DFT results

formula & space group & system & functional & density of states within about 0.4 eV of the Fermi level [states/eV per atom] \\
\hline
C14 Laves phase ScTc2 & No. 194 & Zr substituting for Sc (Zr_Sc), 1 in 12 & r2SCAN meta-GGA & 0.852 \\